Calculated properties

4H-silicon carbide (P63mc), Mg-S pair (Mg_Si–S_C), 4H polytype, charge +1, spin 1/2, on the quasi-cubic site of C and the quasi-cubic site of Si, about C1 symmetry, nucleus: S with 3 Si at 2.16 to 2.17 Å and 1 Mg at 2.36 Å, part of the defect, 3.29 Å from the atom with the most spin by HSE06 hybrid DFT (remark: the isotropic part lacks core polarization) -> A_iso(³³S) -3.63 MHz, anisotropic ³³S hyperfine parameter b (A∥ = a + 2b) 0.58 MHz